DFT results

formula  symmetry  theory  result
SrGe2VO7  C2  r2SCAN+U  net magnetization 0.084 T
VTlCs2F6  R-3m  r2SCAN+U  net magnetization 0.12 T
RbCrGeSe3  P21/m  r2SCAN+rVV10  net magnetization 0.22 T
Rb4NaNp3S8  R-3m  r2SCAN+rVV10  net magnetization 0.26 T; spin polarization of the density of states at the Fermi level 100 %
PuUTl2O6  Fm-3m  r2SCAN  net magnetization 0.29 T
RbAgNpS3  Cmcm  r2SCAN+rVV10  net magnetization 0.23 T
GaPtFe2  F-43m  r2SCAN  net magnetization 1.22 T; spin polarization of the density of states at the Fermi level -30 %
Mo2CrS4  C2/c  r2SCAN  net magnetization 0.40 T; spin polarization of the density of states at the Fermi level 100 %
Sn4PuTe5  I4/mmm  r2SCAN+rVV10  net magnetization 0.21 T; spin polarization of the density of states at the Fermi level 24 %
GaPdZr6  Pm-3  r2SCAN  net magnetization 0.028 T; spin polarization of the density of states at the Fermi level -4 %
U2YRb3S6  C2/m  r2SCAN+rVV10  net magnetization 0.21 T; spin polarization of the density of states at the Fermi level 100 %
Fe2Mn3  P4_132  r2SCAN  net magnetization 1.34 T; spin polarization of the density of states at the Fermi level -28 %
MnV8  I4/mmm  r2SCAN  net magnetization 0.11 T; spin polarization of the density of states at the Fermi level -3 %
Cu5Gd  P6/mmm  r2SCAN  net magnetization 0.99 T; spin polarization of the density of states at the Fermi level 18 %
RhMn3Li3S8  R-3m  r2SCAN  net magnetization 0.16 T; spin polarization of the density of states at the Fermi level 38 %
Rh2Y5  C2/c  r2SCAN  net magnetization 0.018 T; spin polarization of the density of states at the Fermi level 4 %